With LAK on r2SCAN geometries, we obtain for an O atom (bonded to 1 Ga and 3 Zn; 3.88 Å from the defect) at an O vacancy (charge +2; the missing O was bonded to 1 In, 1 Ga and 1 Zn; nearest metals Zn at 1.9 Å, In at 2.2 Å, Ga at 2.5 Å, Ga at 3.2 Å and Ga at 3.3 Å) in amorphous InGaZnO4 of low density (4.75 g/cm³) (remark: such values missed their lab check; a learned potential made the glass) a C_Q(¹⁷O) of 2.03 MHz.